{"formula": "InGaZnO4", "sg": "P2/m", "case": "N on O's site next to a vacancy of O, Ga and Zn ordered in rows, charge +1, on the O site with 2 Ga at 1.88 to 2.15 Å and 2 Zn at 1.97 Å, atom: O with 2 Ga at 1.91 to 1.98 Å and 2 Zn at 2.06 to 2.12 Å, 2.5 Å from the defect", "xc": "PBEsol ΔSCF on r2SCAN geometries", "remark": "such values missed their lab check", "O 1s binding energy shift with respect to the corresponding site in the pristine bulk [eV]": 0.70, "O 1s XPS chemical shift vs. the mean of all oxygen sites in the defect-free crystal [eV]": 0.96}